Simulation summary

CsSb2Se6 [Fd-3m], on the lattice of CsW2Se6 by DFT-PBE -> N(E) within ~0.4 eV of E_F 0.491 states/eV per atom
Mn2AuGa [P4/mmm] by DFT-PBEsol -> N(E) within ~0.4 eV of E_F 0.608 states/eV per atom, maximum local spin moment 3.377 Bohr magnetons
calcium ferrite [Cmcm] by DFT-PBE -> N(E) within ~0.4 eV of E_F 0.542 states/eV per atom, spin polarization P close to the Fermi level -22.00 %, maximum local spin moment 3.612 Bohr magnetons [measured: CaFe2O4 (Pnma): ordered moment 4 μB (for Fe, 4.2 K)]
Nb3Mn8Al [P3m1], -1% biaxial strain in the (0001) plane by DFT-PBE -> N(E) within ~0.4 eV of E_F 1.235 states/eV per atom, spin polarization P close to the Fermi level 0.87 %, maximum local spin moment 0.877 Bohr magnetons, energy relative to the unstrained structure 3.267 meV atom⁻¹, average in-plane normal stress (+ tensile, − compressive) -3.798 GPa
AlHf₆SiC₄ [P-6m2] by TPSS -> N(E) within ~0.4 eV of E_F 0.261 states/eV per atom
Al₂CuSe₄ [Fd-3m] by DFT-PBEsol (remark: doubtful) -> N(E) within ~0.4 eV of E_F 0.474 states/eV per atom
V₃Cu₂S₆Te [P-62m] by DFT-PBEsol -> N(E) within ~0.4 eV of E_F 0.435 states/eV per atom
copper aluminate [Fd-3m] by DFT-PBEsol -> N(E) within ~0.4 eV of E_F 0.480 states/eV per atom, spin polarization P close to the Fermi level -72.12 %, maximum local spin moment 0.628 Bohr magnetons
Ni₃Lu₂Si₅ [Ibam], +2% uniaxial strain along [010] by DFT-PBE -> N(E) within ~0.4 eV of E_F 0.277 states/eV per atom, energy relative to the unstrained structure 2.646 meV atom⁻¹, uniaxial stress σ (positive in tension) 2.824 GPa
WNbAl10 [P312] by vdW-DF (remark: doubtful) -> N(E) within ~0.4 eV of E_F 0.290 states/eV per atom
FeAuOSe [Cmme] by DFT-PBEsol -> N(E) within ~0.4 eV of E_F 0.711 states/eV per atom, maximum local spin moment 3.405 Bohr magnetons
Ni₇PtGe₇Si [Cm], +1.6% biaxial strain in the (001) plane, other dimensions held by DFT-PBEsol -> N(E) within ~0.4 eV of E_F 0.329 states/eV per atom, energy relative to the unstrained structure 6.934 meV atom⁻¹, average in-plane normal stress (+ tensile, − compressive) 4.853 GPa